Simulation summary

Formula  System  Method  Energy of oxygen adsorption with the regularized-restored SCAN (r²SCAN) functional [eV]  Energy of carbon adsorption with the regularized-restored SCAN (r²SCAN) functional [eV]  r2SCAN adsorption energy of C relative to that of O [eV]
Ru (ruthenium)  (0001) surface  r2SCAN meta-GGA  -0.60  1.33  1.93